| Crystal | Symmetry | Functional | Remark | Formation enthalpy [eV atom⁻¹] | observed |
|---|---|---|---|---|---|
| titanium indium bromide TiInBr<sub>6</sub> | R-3, no. 148 | SevenNet-l3i5 (machine-learned potential) | - | -1.1 | - |
| PbWO<sub>4</sub> (lead tungstate) | I4<sub>1</sub>/amd, no. 141 | WC | - | -1.9 | PbWO4 (I41/a): formation enthalpy -1122 kJ/mol (298 K) |
| W2Cu5Pt7Pd2 | I-42m | DFT (r2SCAN) | - | -0.1 | - |
| Pb<sub>2</sub>MnZnO<sub>2</sub>SeS | P3m1, no. 156 | vdW-DF-cx | doubtful: it includes the strain energy of another functional's geometry | -0.9 | - |